First-principles data

NbRe intermetallic (Cmmm), Sc in dilute solid solution | r²SCAN | heat of solution of Sc -0.11 eV | heat of solution of Sc at saturation 0.79 eV | change of volume by one atom of Sc 0.7 Å³